Calculated properties

| Formula | Case | Functional | Remark | Result |
|---|---|---|---|---|
| heavily germanium-doped GaAs (F-43m, 1.4×10²¹ dopant atoms/cm³ on 6.25% of the arsenic sites) | neutral dopants on a regular lattice, r2SCAN cell of the dopant-free crystal, SOC off | TASK on r2SCAN geometries | not checked against measurements | Fermi level below the valence band edge (undoped host with as many holes in rigid bands) 0.364 eV; density of states at the Fermi level (undoped host with as many holes in rigid bands) 6.1e+21 per eV per cm³ |
| GaAs (F-43m) with Cd on 6.25% of the Ga sites (1.4×10²¹ cm⁻³) | periodic array of neutral dopants, at the undoped r2SCAN lattice, no spin-orbit coupling | HSE06 on r2SCAN geometries | not checked against measurements | Fermi level below the valence band edge (undoped host with as many holes in jellium) 0.358 eV |
| 3C-SiC (space group F-43m) doped with 1.5×10²¹ cm⁻³ B occupying 3.12% of the Si sites | neutral dopants on a regular lattice, r2SCAN cell of the dopant-free crystal, SOC off | HSE06 on r2SCAN geometries | not checked against measurements | Fermi level below the valence band edge 0.172 eV; Fermi level below the conduction band edge 2.337 eV |
| 2H-MoSe2 (P63/mmc) with Nb on 2% of the Mo sites (3.2×10²⁰ cm⁻³) | bulk layered crystal, periodic array of neutral dopants, at the undoped r2SCAN+rVV10 lattice, no spin-orbit coupling | LAK on r2SCAN+rVV10 geometries | not checked against measurements | Fermi level below the valence band edge 0.163 eV; Fermi level below the conduction band edge 1.202 eV |
| Si:Al (Fd-3m, [Al] = 9.2×10²⁰ cm⁻³, 1.85% of Si sites) | neutral dopants on a regular lattice, r2SCAN cell of the dopant-free crystal, SOC off | LAK on r2SCAN geometries | not checked against measurements | Fermi level below the valence band edge (undoped host with as many holes in rigid bands) 0.283 eV; density of states at the Fermi level (undoped host with as many holes in rigid bands) 5.2e+21 per eV per cm³ |
| InAs (F-43m) with Ge on 3.7% of the As sites (6.6×10²⁰ cm⁻³) | periodic array of neutral dopants, at the undoped r2SCAN+rVV10 lattice, no spin-orbit coupling | HSE06 on r2SCAN geometries | not checked against measurements | Fermi level below the valence band edge (undoped host with as many holes in jellium) 0.218 eV |
| 2H-WSe2 (P63/mmc) with P on 1.56% of the Se sites (5.0×10²⁰ cm⁻³) | bulk layered crystal, periodic array of neutral dopants, at the undoped r2SCAN+rVV10 lattice, no spin-orbit coupling | LAK on r2SCAN+rVV10 geometries | not checked against measurements; the sampled k-points may miss some valleys | Fermi level below the valence band edge (undoped host with as many holes in jellium) 0.265 eV |
| SiGe (F-43m) with Ga on 1.56% of the Si sites (3.7×10²⁰ cm⁻³) | ordered alloy, periodic array of neutral dopants, at the undoped r2SCAN lattice, no spin-orbit coupling | r2SCAN | not checked against measurements | Fermi level below the valence band edge (undoped host with as many holes in rigid bands) 0.190 eV; density of states at the Fermi level (undoped host with as many holes in rigid bands) 3e+21 per eV per cm³ |
| GaAs:Zn (F-43m, N_Zn = 6.9×10²⁰ cm⁻³, 3.12% of Ga sites) | neutral dopants on a regular lattice, r2SCAN cell of the dopant-free crystal, SOC off | r2SCAN | not checked against measurements | Fermi level below the valence band edge (undoped host with as many holes in rigid bands) 0.225 eV; density of states at the Fermi level (undoped host with as many holes in rigid bands) 4.7e+21 per eV per cm³ |
| SiGe:B (F-43m, N_B = 2.2×10²⁰ cm⁻³, 0.926% of Si sites) | non-SOC calculation, ordered alloy host at its undoped r2SCAN lattice constants, periodic neutral impurity array | r2SCAN | not checked against measurements | Fermi level below the valence band edge 0.136 eV; Fermi level below the conduction band edge 0.902 eV |
| Si3Ge (P-4m2) with Al on 3.12% of the Ge sites (3.8×10²⁰ cm⁻³) | ordered alloy, periodic array of neutral dopants, at the undoped r2SCAN lattice, no spin-orbit coupling | HSE06 on r2SCAN geometries | not checked against measurements | Fermi level below the valence band edge (undoped host with as many holes in rigid bands) 0.180 eV; density of states at the Fermi level (undoped host with as many holes in rigid bands) 3.4e+21 per eV per cm³ |
| 2H-MoTe2 (P63/mmc) with As on 2.08% of the Te sites (5.4×10²⁰ cm⁻³) | bulk layered crystal, periodic array of neutral dopants, at the undoped r2SCAN+rVV10 lattice, no spin-orbit coupling | TASK on r2SCAN+rVV10 geometries | not checked against measurements; the sampled k-points may miss some valleys | Fermi level below the valence band edge 0.091 eV; Fermi level below the conduction band edge 1.070 eV |